Q: What does AM05 give for Ni2GeSi(100) surface [Pmn21] (10.2 Å film)?
A: The work function is 4.45 eV.

Task: estimate the PBEsol result for marcasite FeTe2(001) surface (11.5 Å film) (remark: doubtful).
Answer: work function 4.82 eV